Simulation summary

Within GGA-PBE, CoRuAl₂ (Fm3̄m, no. 225) is found to have a bulk modulus of 191 GPa.
CaCl₂ (Fm3̄m, no. 225) was studied in GGA-PBE, where its bulk modulus equals 39 GPa.
Within PBE+D3(BJ), PTaBr₈ (P2/m, no. 10) is found to have a bulk modulus of 16 GPa.
Within GGA-PBEsol, 2H-SiC (P6₃mc, no. 186) is found to have a bulk modulus of 222 GPa. In experiments on SiC (β (3C), F-43m), the bulk modulus is 225 GPa (298 K, from elastic constants).